In4P3Sb (space group Amm2), -1.2% uniaxial strain along [010]
functional: PBE
cell volume per atom: 28.7 Å³ per atom

CoCuIn3 (space group P3m1), -1% biaxial strain in the (11-20) plane
functional: MACE-MPA-0 (machine-learned potential)
cell volume per atom: 18.4 Å³ per atom

RbKHgO2 (space group I4mm), +2.4% uniaxial strain along [001]
functional: PET-OMAD-S+D3(BJ) (machine-learned potential)
cell volume per atom: 21.5 Å³ per atom

IScSe2Sn (space group I-4m2), +2% uniaxial strain along [001]
functional: PET-OMAD-S (machine-learned potential)
cell volume per atom: 32.6 Å³ per atom